Sr3V2O5Br2 (I4/mmm) | MACE-MPA-0 (machine-learned potential) (remark: doubtful: it relaxed to a cell whose proportions differ from the given one's by over 8%) | elastic modulus C11 108.3 GPa | elastic modulus C12 68.16 GPa | elastic modulus C13 8.07 GPa | elastic modulus C33 17.31 GPa | elastic modulus C44 0.22 GPa
Sn₁₁ZnNi₂Co₂ (No. 10) | GGA-PBE | volume 22.3 Å^3/atom